Task: estimate the r2SCAN+D3(BJ)-ATM result for a neutral missing Zr atom (VZr) in Sr2ZrTiO6 (space group I4/m) (simulation box of 40 atoms).
Answer: calculated widest gap near the Fermi level 2.207 eV and calculated gap between filled and empty levels 0.000 eV

Task: estimate the r²SCAN result for a (10-10) slab of niobium nitride (NbN) (~10 Å thick).
Answer: density of states within about 0.2 eV of the Fermi level 0.415 states/eV per atom

Experimentally, CdTe (F-43m) has a shear modulus of 14.2 GPa, a Young's modulus of 37 GPa (zincblende), a C11 of 53.5 GPa (cubic), a C44 of 20.4 GPa (cubic), a transverse speed of sound of 1.7 km/s (zincblende, 300 K) and a Debye temperature of 160 K (calorimetric, limit T to 0 K).
Q: What does PBE+D3(BJ) give for zinc-blende CdTe (space group F-43m)?
A: The shear modulus (Hill average) is 11.09 GPa, the Young's modulus (Hill average) is 30.78 GPa, the elastic constant C11 is 54.28 GPa, the elastic constant C44 is 16.28 GPa, the transverse speed of sound in a polycrystal is 1.379 km/s and the elastic Debye temperature is 143.0 K.

Task: estimate the GGA-PBEsol result for the (100) surface of CoNi2Si6 (space group I4/mmm) (5.7 Å film).
Answer: density of states within about 0.2 eV of the Fermi level 0.504 states/eV per atom

Q: What does SCAN give for the (010) surface of Ga3Al2AsSb4 (space group Cm) (8.6 Å film) (remark: doubtful: it includes the strain energy of another functional's geometry)?
A: The surface energy is 0.63 J/m2.

Task: estimate the GGA-PBEsol result for a Bi dopant on a Mo site (BiMo) in CrMoCN (space group P3m1) (1 in every 9 substituted).
Answer: density of states within about 0.4 eV of the Fermi level 0.480 states/eV per atom, spin polarisation near the Fermi level -0.48 %, net spin moment of the cell 0.972 μB and largest spin moment on one atom 1.052 μB

Task: estimate the DFT-LDA result for Hf2Al3 (space group Fdd2) (remark: doubtful: it includes the strain energy of another functional's geometry).
Answer: energy of formation -0.43 eV/atom

Q: What does GGA-PBE give for a (100) slab of IrCoGeSi (space group P21) (9.3 Å slab)?
A: The work function is 4.56 eV.